Calculated properties

Compound	Symmetry	Functional	Result
Np2LaTl3Te6	C2/m	r2SCAN+rVV10	field gradient Vzz (La) 1.67 ×10²¹ V/m²; field gradient's asymmetry (La) 0.23; quadrupole coupling size (La) 8.32 MHz; highest NQR line (La) 1.77 MHz
Al4Ni2LuLa	Amm2	r2SCAN	field gradient Vzz (La) 11.2 ×10²¹ V/m²; field gradient's asymmetry (La) 0.85; quadrupole coupling size (La) 55.7 MHz; highest NQR line (La) 11.0 MHz; field gradient Vzz (Lu) -20.3 ×10²¹ V/m²; field gradient's asymmetry (Lu) 0.67
Fe4HfAs2	P42/mnm	r2SCAN	field gradient Vzz (As) -1.41 ×10²¹ V/m²; field gradient's asymmetry (As) 0.39; quadrupole coupling size (As) 10.6 MHz; highest NQR line (As) 5.42 MHz
dichlorodifluoromethane	Fdd2	r2SCAN+rVV10	field gradient Vzz (C) 1.17 ×10²¹ V/m²; field gradient's asymmetry (C) 0.82; field gradient Vzz (Cl) 39.0 ×10²¹ V/m²; field gradient's asymmetry (Cl) 0.00; quadrupole coupling size (Cl) 77.1 MHz; highest NQR line (Cl) 38.6 MHz
In3Ti4Hf2	C2/m	r2SCAN	field gradient Vzz (Hf) -15.8 ×10²¹ V/m²; field gradient's asymmetry (Hf) 0.29; quadrupole coupling size (Hf) 1286 MHz; highest NQR line (Hf) 273 MHz
SrCaB12	P4/mmm	r2SCAN	field gradient Vzz (Sr) 0.05 ×10²¹ V/m²; field gradient's asymmetry (Sr) 0.00; quadrupole coupling size (Sr) 0.392 MHz; highest NQR line (Sr) 0.065 MHz; field gradient Vzz (Ca) -0.03 ×10²¹ V/m²
Y4N3S	P63/mmc	r2SCAN	field gradient Vzz (S) 2.98 ×10²¹ V/m²; field gradient's asymmetry (S) 0.00; quadrupole coupling size (S) 5.00 MHz; highest NQR line (S) 2.50 MHz
RhHo2Ge2	C2/m	r2SCAN	field gradient Vzz (Rh) 8.69 ×10²¹ V/m²; field gradient's asymmetry (Rh) 0.34
C18H26N2O20Yb2	P-1	r2SCAN+rVV10	field gradient Vzz (N) -8.39 ×10²¹ V/m²; field gradient's asymmetry (N) 0.20; quadrupole coupling size (N) 4.15 MHz; highest NQR line (N) 3.32 MHz
Mg14FeSn	P-6m2	r2SCAN	field gradient Vzz (Fe) -1.85 ×10²¹ V/m²; field gradient's asymmetry (Fe) 0.00
Li3TeSe3Cl	R3m	r2SCAN+rVV10	field gradient Vzz (Li) -0.03 ×10²¹ V/m²; field gradient's asymmetry (Li) 0.64; quadrupole coupling size (Li) 0.029 MHz; highest NQR line (Li) 0.015 MHz; field gradient Vzz (Te) -36.0 ×10²¹ V/m²; field gradient's asymmetry (Te) 0.00
Fe20Ti3B6	Fm-3m	r2SCAN	field gradient Vzz (B) 0.34 ×10²¹ V/m²; field gradient's asymmetry (B) 0.00; quadrupole coupling size (B) 0.335 MHz; highest NQR line (B) 0.168 MHz
Y6GeSi2S3	C2/m	r2SCAN	field gradient Vzz (Ge) -1.36 ×10²¹ V/m²; field gradient's asymmetry (Ge) 0.44; quadrupole coupling size (Ge) 6.46 MHz; highest NQR line (Ge) 1.06 MHz; field gradient Vzz (Si) -0.47 ×10²¹ V/m²; field gradient's asymmetry (Si) 0.10
NbCs2I4Cl2	I4/mmm	r2SCAN+rVV10	field gradient Vzz (Cs) -1.91 ×10²¹ V/m²; field gradient's asymmetry (Cs) 0.00; quadrupole coupling size (Cs) 0.158 MHz; highest NQR line (Cs) 0.034 MHz; field gradient Vzz (Nb) 2.68 ×10²¹ V/m²; field gradient's asymmetry (Nb) 0.00
Al8NiZr2	P4/mmm	r2SCAN	field gradient Vzz (Zr) -1.31 ×10²¹ V/m²; field gradient's asymmetry (Zr) 0.00; quadrupole coupling size (Zr) 5.57 MHz; highest NQR line (Zr) 1.67 MHz; field gradient Vzz (Ni) 2.16 ×10²¹ V/m²; field gradient's asymmetry (Ni) 0.00
PdRuY2	P4/mmm	r2SCAN	field gradient Vzz (Y) 2.64 ×10²¹ V/m²; field gradient's asymmetry (Y) 0.40; field gradient Vzz (Ru) -5.60 ×10²¹ V/m²; field gradient's asymmetry (Ru) 0.00; quadrupole coupling size (Ru) 62.3 MHz; highest NQR line (Ru) 18.7 MHz
Co2TiSc2	Immm	r2SCAN	field gradient Vzz (Sc) -2.43 ×10²¹ V/m²; field gradient's asymmetry (Sc) 0.77; quadrupole coupling size (Sc) 12.9 MHz; highest NQR line (Sc) 2.59 MHz; field gradient Vzz (Ti) 4.67 ×10²¹ V/m²; field gradient's asymmetry (Ti) 0.47
In2Zn2Mg2Ca	R-3m	r2SCAN	field gradient Vzz (In) 2.70 ×10²¹ V/m²; field gradient's asymmetry (In) 0.00; quadrupole coupling size (In) 50.4 MHz; highest NQR line (In) 8.41 MHz
YRbTe4	P4/nbm	r2SCAN+rVV10	field gradient Vzz (Te) 71.9 ×10²¹ V/m²; field gradient's asymmetry (Te) 0.20
TbSrNaCl6	P-31c	r2SCAN+rVV10	field gradient Vzz (Na) 0.062 ×10²¹ V/m²; field gradient's asymmetry (Na) 0.00; quadrupole coupling size (Na) 0.155 MHz; highest NQR line (Na) 0.078 MHz; field gradient Vzz (Sr) 0.69 ×10²¹ V/m²; field gradient's asymmetry (Sr) 0.00
CdPbLi2Br6	R3	r2SCAN+rVV10	field gradient Vzz (Pb) 5.03 ×10²¹ V/m²; field gradient's asymmetry (Pb) 0.00; field gradient Vzz (Cd) 1.02 ×10²¹ V/m²; field gradient's asymmetry (Cd) 0.00
SnY4TeSe2	P2/m	r2SCAN+rVV10	field gradient Vzz (Sn) -0.29 ×10²¹ V/m²; field gradient's asymmetry (Sn) 0.58; field gradient Vzz (Te) 4.50 ×10²¹ V/m²; field gradient's asymmetry (Te) 0.61
Cr2P3O12	R-3c	r2SCAN+U	field gradient Vzz (Cr) -2.71 ×10²¹ V/m²; field gradient's asymmetry (Cr) 0.01; quadrupole coupling size (Cr) 9.82 MHz; highest NQR line (Cr) 4.91 MHz; field gradient Vzz (P) 0.96 ×10²¹ V/m²; field gradient's asymmetry (P) 0.39
Sr6CoC2N7	P21212	r2SCAN	field gradient Vzz (Co) 1.40 ×10²¹ V/m²; field gradient's asymmetry (Co) 0.35; quadrupole coupling size (Co) 14.2 MHz; highest NQR line (Co) 3.01 MHz; field gradient Vzz (C) -3.80 ×10²¹ V/m²; field gradient's asymmetry (C) 0.06